Simulation summary

Crystal; Symmetry; Case; Functional; Computed max. energy gap near EF [eV]; Computed energy gap between occupied and unoccupied states [eV]
Nb₄Co₅Sb₅; I4̄; -; DSH; 1.095; 1.095
GaAlAs₂; Pm; neutral aluminum vacancy defect (site 3 of 3), 48 atoms per supercell; DFT-r2SCAN; 1.445; 0.000